Task: estimate the r²SCAN+rVV10 result for Cr2SeSI2 (space group Imm2).
Answer: formation energy -0.77 eV/atom

Q: What does PBE give for GaPtY (space group Pnma)?
A: The formation energy is -1.11 eV/atom.

Task: estimate the r2SCAN result for Lu3SiC (space group Pm-3m).
Answer: formation energy -0.60 eV/atom

Task: estimate the r²SCAN+D3 result for C (space group Fmmm).
Answer: formation energy 0.00 eV/atom
When C (diamond, Fd-3m) is measured, the formation enthalpy is 0.0196 eV/atom (298.15 K).

Task: estimate the r²SCAN+D4 result for SeOBr2 (space group P-1).
Answer: formation energy -0.34 eV/atom
Experiment gives SeOBr2 (phase not stated) a formation enthalpy of -140 kJ/mol (298.15 K).

Task: estimate the HSE06 result for LiBF4 (space group Cmcm).
Answer: formation energy -3.11 eV/atom
Experiment gives LiBF4 (P3121) a formation enthalpy of -1838.4 kJ/mol (298 K).

Q: What does r²SCAN+U give for orthorhombic MnDyO3?
A: The formation energy is -3.07 eV/atom.

Task: estimate the r2SCAN result for OsNaB2O6 (space group P2_1).
Answer: formation energy -2.00 eV/atom